Ni5Zn2As in I4/mmm, #139 / DFT-r2SCAN / plasma frequency ωp 4.10 eV / rms electron group velocity at EF 3.54 ×10⁵ m/s / ρ·λ 11.4 ×10⁻¹⁶ Ω m² / ωp,min 3.95 eV / max. plasma freq. 4.38 eV / ρλ along the most favorable axis 10.7 ×10⁻¹⁶ Ω m²